MACE-MPA-0 (machine-learned potential) predicts that In3Ga2P2As3 [R3m] has a formation energy from the elements of -0.27 eV atom⁻¹. GGA-PBEsol gives MoZrN2 [P-3m1] (ε_[0001] = -2%, uniaxial) a lattice parameter a of 2.955 angstrom, a c-axis length of 5.694 angstrom, a density of 8.297 g/cm3, an avg. NN distance rNN of 2.199 angstrom, a shortest Zr–X distance (X in the first shell) of 2.271 angstrom and a longest Zr bond length in the first coordination shell of 2.271 angstrom. SevenNet-0 (machine-learned potential) predicts that CaCdMg2Se4 [Cm] has a mean atomic volume of 29.8 Å³/atom. GGA-PBE predicts that silicon pyrophosphate [P63/m] has a formation energy from the elements of -2.31 eV atom⁻¹.